First-principles data

Formula  Case  Method  Remark  Segregation energy from its most stable site in bulk W (negative if bound) (most stable site) [eV]
Mg at the Σ3 [1-10] symmetric tilt grain boundary with (111) boundary plane in bcc W  1.44 solute atoms per nm²  DFT (PBEsol)  the same calculation in r2SCAN missed its lab check  -0.64